Computed values

PBEsol gives the band of the Si-O stretch of OH bonded to Si (mixed with the motion of the slab's own bonds; the higher in wavenumber of 2 such; one mode per cell) at the reacting site before the step O-H* + O-Si(nPr)Cl2* → (O)2Si(nPr)Cl* + HCl (earlier: Si(nPr)Cl3 binds at O-H and loses Cl as HCl) on a-SiO2 with 4.1 surface OH sites per nm² (lateral cell size 1.5 nm²) (remark: not checked against measurements; one small patch, and a learned potential made the glass; rough, from few k-points) a per-cell infrared absorption intensity summed over x and y in the surface plane of 25 km/mol.
r2SCAN+rVV10 gives the band of the umbrella of CH3 bonded to C (mixed with the wag of CH2 bonded to C and N; 5 modes per cell) at the reacting site after the step Hf(NEtMe)4 → Hf(NEtMe)3* + NEtMe* on adsorbate-free Si(100) with tilted dimers in a p(2×2) arrangement (lateral cell size 1.2 nm²) (remark: not checked against measurements; the product may have lower forms) an IIR per cell (E ⊥ surface) of 14 km/mol.
PBEsol predicts that the band of the bend of NH bonded to two Si (mixed with the antisymmetric Si-N stretch of NH bonded to two Si; the 2nd highest in wavenumber of 3 such; one mode per cell) at the reacting site after the step N-H* + HfBr4 → N-HfBr3* + HBr on β-Si3N4(0001) with 6.0 NH2 and 6.0 NH per nm² (1.5 nm² cell) (remark: not checked against measurements; the product may have lower forms; rough, from few k-points) has a per-cell infrared absorption intensity summed over x and y in the surface plane of 250 km/mol.
rev-vdW-DF2 predicts that the band of the Sn-O stretch of O bonded to Hf and two Sn (mixed with the skeletal bend at Hf bonded to three Cl and three O; skeletal bend at Sn bonded to six O; one mode per cell) at the reacting site after the step HfCl4 → HfCl3* + Cl* on bare rutile SnO2(110) (1.3 nm² cell) (remark: not checked against measurements; the product may have lower forms; less sure, as it couples to atoms that were held) has an IIR per cell (E ⊥ surface) of 29 km/mol.
rev-vdW-DF2 gives the band of the O-H stretch of OH bonded to Al and Hf (one mode per cell) at the reacting site after the step O-H* + AlMe3 → O-AlMe2* + CH4 on hydroxylated m-HfO2(-111) surface (OH coverage: 2.3 nm⁻² terminal, 2.3 nm⁻² bridging) (lateral cell size 1.3 nm²) (remark: not checked against measurements; the product may have lower forms) an IIR per cell (E ⊥ surface) of 1.0 km/mol.
r2SCAN+rVV10 gives the band of the skeletal bend at CH bonded to two C and two Mo (the lower in wavenumber of 2 such; 2 modes per cell) at the reacting site before the step C5H5* + H* → CpH (earlier: CpH dissociates at a bond to H) on clean Mo(110) surface (lateral cell size 1.1 nm²) (remark: not checked against measurements) an IIR per cell (E ⊥ surface) of 0.0 km/mol.
rev-vdW-DF2 predicts that the band of the C-N stretch of NH bonded to C and Ru (mixed with the bend of CH bonded to two C and Ru; one mode per cell) at the reacting site after the step aniline → NHPh* + H* (aniline dissociates at a bond to H) on bare Ru(0001) (1.0 nm² cell) (remark: not checked against measurements; the product may have lower forms) has an IIR per cell (E ⊥ surface) of 1.2 km/mol.
PBEsol gives the band of the in-plane vibration of H bonded to three Rh (one mode per cell) at the reacting site before the step C5H5* + H* → CpH (earlier: CpH dissociates at a bond to H) on clean Rh(111) surface (lateral cell size 1.0 nm²) (remark: not checked against measurements) an IIR per cell (E ⊥ surface) of 0.0 km/mol.
PBEsol predicts that the band of the bend of OH bonded to Ga (2 modes per cell) at the reacting site before the step O-H* + O-SiH2(NHtBu)* → (O)2SiH2* + tBuNH2 (earlier: SiH2(NHtBu)2 binds at O-H and loses NHtBu as tBuNH2) on a-InGaZnO4 with 6.9 surface OH sites per nm² (lateral cell size 1.2 nm²) (remark: not checked against measurements; one small patch, and a learned potential made the glass; rough, from few k-points) has a per-cell infrared absorption intensity summed over x and y in the surface plane of 120 km/mol.
PBEsol gives the band of the C-H stretch of CH3 bonded to N (mixed with the antisymmetric C-H stretch of CH3 bonded to N; the higher in wavenumber of 2 such; 3 modes per cell) at the reacting site after the step Ti(NMe2)4 → Ti(NMe2)3* + NMe2* on clean Ir(111) surface (lateral cell size 1.0 nm²) (remark: not checked against measurements; the product may have lower forms) an IIR per cell (E ⊥ surface) of 29 km/mol.
rev-vdW-DF2 gives the band of the O-H stretch of OH bonded to Hf and two Zr (one mode per cell) at the reacting site before the step O-H* + O-HfCl3* → (O)2HfCl2* + HCl (earlier: HfCl4 binds at O-H and loses Cl as HCl) on hydroxylated m-ZrO2(-111) surface at a bridging OH coverage of 4.5 nm⁻² (lateral cell size 1.3 nm²) (remark: not checked against measurements) an IIR per cell (E ⊥ surface) of 8.4 km/mol.